Computed values

BaOsFeO6 (P-31m) by DFT (r2SCAN) -> density of states within about 0.4 eV of the Fermi energy 0.433 states/eV per atom, spin polarization around the Fermi energy -31.11 %, highest spin magnetic moment among all atomic sites 2.390 Bohr magnetons
Ba2Pt (R-3m) by SevenNet-l3i5 (machine-learned potential) -> E_form -0.73 eV per atom
LiYBr4 (P2/m) by rev-vdW-DF2 (remark: doubtful) -> direction-averaged hole mass mh (harmonic mean) 1.125 mₑ
Pt4Au3Sn (I4/mmm) by MACE-MPA-0 (machine-learned potential) -> E_form -0.11 eV per atom
TaRhCu4 (F-43m) by PBEsol+DMFT -> calculated Eg 0.00 eV
Zr2CrAg (P4/mmm), -1% biaxial strain in the (001) plane by PBEsol+DMFT -> largest screened d-shell local moment in the paramagnetic phase 0.570 Bohr magnetons, largest instantaneous d-shell magnetic moment 2.016 Bohr magnetons, quasiparticle mass renormalisation 1.252
C2N2O6S2 (C2/c), at 3 GPa by HSE06+D3(BJ) -> calculated Eg 5.31 eV
paramontroseite VO2, -0.8% biaxial strain in the (010) plane by DFT (PBEsol) -> density of states within about 0.4 eV of the Fermi energy 0.513 states/eV per atom, spin polarization around the Fermi energy 85.31 %, highest spin magnetic moment among all atomic sites 0.768 Bohr magnetons, strain energy 0.724 meV/atom, mean biaxial stress (tension positive) -1.408 GPa
CsAlAsH (P3m1), +2.4% biaxial strain in the (0001) plane by TM -> calculated Eg 1.82 eV
CaCoIn (Pnma), at 0.5 GPa by hybrid DFT (HSE06) -> atomic volume 20.4 A^3/atom
HfSi3C4 (P-43m), Imm2 order with 50% unlike pairs by DFT (r2SCAN) -> direction-averaged hole mass mh (harmonic mean) 0.784 mₑ, median photon energy hν for optical transitions 5.809 eV, relative energy vs. Amm2 ordering -1.046 meV/atom
La4Ti3O12 (R-3), -3% biaxial strain in the (11-20) plane, other dimensions held by PET-MAD-S 1.6+D3(BJ) (machine-learned potential) -> strain energy 26.55 meV/atom, mean biaxial stress (tension positive) -12.72 GPa
AlCrNi2C (P4/mmm) by DFT (r2SCAN) -> net spin moment 0.26 μB/atom
brookite TiO2 (Pbca), -0.75% uniaxial strain along [100] by hybrid DFT (HSE06) -> calculated Eg 3.82 eV [observed: unstrained TiO2 (brookite, Pbca): band gap 3.2 eV (direct)]
TaIr5 (C2/m) by DFT (PBEsol) -> calculated Eg 0.00 eV
CsUCuSe3 (Cmcm), +1.5% biaxial strain in the (100) plane, other dimensions held by SevenNet-l3i5 (machine-learned potential) -> strain energy 2.464 meV/atom, mean biaxial stress (tension positive) 0.842 GPa
Pt4Ni3Sn (I4/mmm), no spin by DFT (LDA) (remark: doubtful: it includes the strain energy of another functional's geometry) -> relative energy E_rel (FM-initialized state taken as zero) 8.66 meV per Ni atom
NbPd2 (Immm) by HSE12s -> atomic volume 15.4 A^3/atom
Sc2SbSe (R-3m), -3.6% biaxial strain in the (11-20) plane, other dimensions held by DFT (r2SCAN) -> mean nearest-neighbour (NN) spacing 2.705 angstrom, shortest Se–X distance (X in the first shell) 2.674 angstrom, maximum first-shell bond length around selenium 2.734 angstrom
ordered Cd0.5Zn0.5Te (Aem2) by vdW-DF-C09 (remark: doubtful: it includes the strain energy of another functional's geometry) -> relative energy vs. I-42d ordering 2.545 meV/atom
CaCu4SbAs (Cmmm), at 12 GPa by MACE-MPA-0 (machine-learned potential) -> atomic volume 15.4 A^3/atom
Sn6TeSe (Pmm2), -1.6% biaxial strain in the (010) plane by PET-OMAD-S (machine-learned potential) -> strain energy 6.671 meV/atom, mean biaxial stress (tension positive) -2.538 GPa
RuCo3Al4 (P4/mmm) by DFT (PBEsol) -> atomic volume 11.8 A^3/atom
Co2Ni2Cu3 (Imm2), at 4 GPa by DFT (PBEsol) -> density of states within about 0.2 eV of the Fermi energy 1.048 states/eV per atom, spin polarization around the Fermi energy -66.39 %, highest spin magnetic moment among all atomic sites 1.643 Bohr magnetons